ZrTi2NiPd3As4 in Pm, No. 6 | r²SCAN | dNN(Ni–As): 2.36 Å | dNN(Pd–As): 2.45 Å | dNN(Ti–As): 2.53 Å | dNN(Zr–As): 2.71 Å
C15H18BrNO3 in P21, No. 4 | r2SCAN+rVV10 | dNN(H–O): 0.97 Å | dNN(C–H): 1.08 Å | dNN(O–N): 1.22 Å | distance between nearest carbon atoms: 1.39 Å | dNN(C–Br): 1.90 Å
Bi3InS6 in R3m | r2SCAN+rVV10 | avg. Bader vol. (Bi): 22.0 Å³ | avg. Bader vol. (In): 16.5 Å³ | avg. Bader vol. (S): 28.3 Å³
Sr4Hf3IrO12 in P-1 | r²SCAN | dNN(Ir–O): 1.99 Å | dNN(Hf–O): 2.05 Å | dNN(Sr–O): 2.52 Å